We ran optB88-vdW on BaPb₃S₄O₁₂ (Pm, #6) (remark: doubtful: it includes the strain energy of another functional's geometry) and found that its mixing energy relative to PbSO₃ and BaSO₃ in the Pnma structure is 3.920 meV per atom.